Computed values

r2SCAN run on FeB-type hafnium monosilicide finished: highest phonon frequency ω_max = 420 cm^-1, arithmetic mean of the phonon frequencies = 237 cm^-1, equivalent Debye temperature for the first phonon frequency moment = 454 K, max. phononic bandgap width = 139 cm^-1, phonon zero-point energy EZP = 44.0 meV per atom, cv at 298 K = 0.213 kJ/(kg K)
r2SCAN run on SrCuSn2 (Cmcm) finished: highest phonon frequency ω_max = 203 cm^-1, arithmetic mean of the phonon frequencies = 110 cm^-1, equivalent Debye temperature for the first phonon frequency moment = 211 K, max. phononic bandgap width = 6 cm^-1, phonon zero-point energy EZP = 20.5 meV per atom, cv at 298 K = 0.250 kJ/(kg K)